Compound	Case	Functional	Remark	Atomic spin population (Voronoi partitioning) [electrons]
4H-carborundum	Au-on-Si substitution (Au_Si), 4H polytype, charge +1, spin 1, on the hexagonal site of Si, about Cs symmetry, nucleus: Si with 4 C at 1.86 to 1.89 Å, 3.78 Å from the atom with the most spin, mean of 2 alike	r²SCAN on HSE06 geometries	the ground state is unsure	0.010